Pd diffusion along the Σ5 (210)[001] symmetric tilt grain boundary in fcc Cu by RPBE (remark: the same calculation in r2SCAN missed its lab check) => substitutional Pd energy relative to the most stable Pd site there 0.00 eV, energy of the Pd–vacancy pair on the Cu lattice sites above the Pd ground-state configuration there 0.35 eV, E(Pd interstitial or interstitialcy) − E(most stable Pd state there) 0.21 eV